rev-vdW-DF2 run on (CH3)3CNH2 on PF3-precovered Ir(111) (2.9 PF3/nm²), cell cross-section 1.03 nm^2 finished: shortest bond from adsorbate N to surface Ir = 2.18 Å, longest C-C bond length within the adsorbate = 1.54 Å, C-N bond length within the adsorbate = 1.51 Å